β-silicon nitride, N_i, spin-polarized, total moment 0 μB at charge state +1 and 1 μB at charge state 0 | r²SCAN (remark: such energies were too low in their lab check) | vertical emission energy for radiative capture of an electron by the defect in charge state +1: 3.38 eV | E_abs for hole photoemission to the valence band from q = +1 (vertical): 1.60 eV